| Formula | Symmetry | Case | Theory | Remark | Result | observed |
|---|---|---|---|---|---|---|
| Sr2FeAuS4 | C2/c | - | r2SCAN | - | formation energy -1.41 eV/atom | - |
| Sr2RhSe3F | P21/c | - | r2SCAN | - | formation energy -2.04 eV/atom | - |
| PdTiO4 | Pmn21 | - | r²SCANh | - | calculated band gap 1.73 eV | - |
| Ge2O(BO3)2 | Cm | - | AFQMC on cohesion (against r²SCAN) | - | correction by AFQMC to the cohesive energy -0.03 eV per atom | - |
| FeIn2Se3S | R-3m | - | r²SCAN+rVV10 | - | density 5.57 g/cm³; energy above competing phases 47 meV/atom; cohesive energy 3.64 eV/atom | - |
| Nd2Cu4PdO8 | P4/mmm | - | r2SCAN | 4f moments left out | magnetic moment 0.00 μB/atom | - |
| NiGaCrO4 | Imma | - | r²SCAN+U | - | bulk modulus 214 GPa | - |
| Fe4S3 | R3c | - | r²SCAN+rVV10 | - | magnetic moment 0.00 μB/atom | - |
| La2Cr2B3 | P-3m1 | - | r2SCAN | - | volume 18.4 Å³/atom | - |
| Hf2Si3Bi2 | Cmcm | - | r²SCAN+rVV10 | - | volume 21.5 Å³/atom | - |
| Mn3MoN4 | Pmn21 | - | r2SCAN | - | calculated band gap 1.16 eV | - |
| CaF2 | Fddd | - | r2SCAN | - | formation energy -3.93 eV/atom | CaF2 (fluorite, Fm-3m): formation enthalpy = -1228 kJ/mol (298.15 K) |
| hollandite-type KCr4O8 | - | - | r2SCAN | - | density 4.47 g/cm³; energy above competing phases -2 meV/atom; cohesive energy 5.16 eV/atom; states at Fermi level 0.24 per eV per atom | - |
| AuIn2AsTe2 | I-42m | - | r2SCAN | - | density 6.42 g/cm³; energy above competing phases 7 meV/atom; cohesive energy 2.95 eV/atom | - |
| thiospinel CuTi2S4 | Fd-3m | double counting: fixed, kelvin: 600 | PBEsol+DMFT at 600 K with a fixed double counting | - | magnetic ions' share of the states at the poorer edge of the gap by DMFT, taken as 0 if there is no gap or a wide band sets it 0.00 % | - |
| ZnRh2SiS6 | R-3m | - | r²SCAN+rVV10 | - | magnetic moment 0.00 μB/atom | - |
| SrZnAl2S5 | P212121 | - | r2SCAN | - | density 2.90 g/cm³; energy above competing phases 112 meV/atom; cohesive energy 4.23 eV/atom | - |
| Ti4Mo2Mn7 | R-3m | double counting: fixed, bands: pbesol, kelvin: 600 | PBEsol+DMFT at 600 K with a fixed double counting | - | magnetic ions' share of the states at the poorer edge of the gap by DMFT, taken as 0 if there is no gap or a wide band sets it 0.00 % | - |
| ScO | Fm-3m | - | r2SCAN | - | magnetic moment 0.00 μB/atom | - |
| CuZnNiO3 | P-1 | - | r²SCAN+U | - | volume 9.8 Å³/atom | - |
| SrFeSi | P-6m2 | - | r2SCAN | - | density 4.00 g/cm³; energy above competing phases 224 meV/atom; cohesive energy 3.86 eV/atom | - |
| YAuTeS | P3m1 | - | r²SCAN+rVV10 | - | formation energy -1.16 eV/atom | - |
| HfZn3 | Cmcm | - | r2SCAN | - | density 9.91 g/cm³; energy above competing phases 5 meV/atom; cohesive energy 2.93 eV/atom; states at Fermi level 0.34 per eV per atom | - |
| ordered Rb0.5Li0.5O | C2/m | - | AFQMC on cohesion (against r²SCAN) | - | correction by AFQMC to the cohesive energy 0.01 eV per atom | - |
| K3OsNb2O9 | P4/mmm | - | r2SCAN | - | volume 12.4 Å³/atom | - |
| Zr3TiN5 | Cm | - | r2SCAN | - | magnetic moment 0.00 μB/atom | - |
| Mn2FeRe2F15 | Cc | - | r²SCAN+U | - | volume 13.6 Å³/atom | - |
| Mn2Sc2Se5 | Cm | - | r²SCAN+rVV10 | - | magnetic moment 0.14 μB/atom | - |
| tetragonal Fe2B | I4/mcm | (310) surface | r2SCAN | - | work function 4.40 eV | Fe2B (I4/mcm): work function = 3.3 eV |
| Li3CuTe2 | P-4m2 | - | r²SCAN+rVV10 | - | bulk modulus 37 GPa | - |
| CaY2O4 | I-42d | - | HSE06 | - | calculated band gap 6.06 eV | - |
| Cs2O | P42/mnm | - | r2SCAN | - | density 4.42 g/cm³; energy above competing phases 83 meV/atom; cohesive energy 2.43 eV/atom | Cs2O (R-3m): density = 4.65 g/cm³, cohesive energy = 173 kcal/mol (atomization energy per formula unit) |